We ran optB88-vdW//rev-vdW-DF2 on the reaction Ru(C2H5)Cp(CO)2* + H* → Ru(C2H5)(CO)2* + CpH* on Ru(0001) precovered with 7.5 H per nm² (1.59 nm² cell) (remark: the same calculation in rev-vdW-DF2 missed its lab check on clean surfaces' barriers; a lower path, on which other bonds change too, may exist; DFT didn't follow the whole path) and found that its activation barrier with respect to the separately adsorbed reactants is 1.60 eV.
We ran RPBE//rev-vdW-DF2 on the reaction of adsorbed cyclo[CCCH<sub>2</sub>CH<sub>2</sub>CCH(O)CH<sub>2</sub>CH<sub>2</sub>] with adsorbed O to adsorbed cyclo[CCCH<sub>2</sub>CH<sub>2</sub>CH(O)CCHCH<sub>2</sub>] and OH on Ir(211) and found that its activation barrier with respect to the separately adsorbed reactants is 1.75 eV.